a-SiO2 with a surface OH coverage of 4.1 per nm², aniline adsorbed, 1.45 nm² cell / ωB97M-V//r²SCAN+rVV10 (remark: not checked against measurements; one patch of a glass that a learned potential made; the slab has a lower form) / adsorption energy for molecular (undissociated) adsorption, negative if favorable -1.17 eV